Calculated properties

ethylcyclopentadienyl dissociation to cyclo[C(CHCH3)CHCHCHCH] + H (all species adsorbed on Ru(0001)) by r²SCAN+rVV10//rev-vdW-DF2 (remark: the same calculation in rev-vdW-DF2 missed its lab check) → activation barrier from the adsorbed reactant 0.17 eV